| Crystal | Space group | Theory | Calculated bandgap [eV] |
|---|---|---|---|
| monoclinic Ba5Sb4Te3 | C2/m, monoclinic | r2SCAN+rVV10 | 0.00 |